VSc3O4Cl4 [No. 42]; MS1 (remark: doubtful: it includes the strain energy of another functional's geometry); excess enthalpy over a mechanical mixture of Pmmn ScOCl and Pmmn VOCl 7.911 meV/atom
Au4H4Se3S [No. 8]; GW (G0W0@PBEsol); calculated band-gap energy 2.33 eV
Ge2Sn4SiC [No. 38]; HSE06; atomic volume 24.9 A^3/atom
IrTaSi [No. 216]; WC; Poisson's ratio (Voigt–Reuss–Hill average) 0.329; longitudinal sound speed in the polycrystalline material 5.149 km/s; polycrystalline shear wave velocity 2.599 km/s; Debye temperature ΘD from the average sound velocity 336.2 K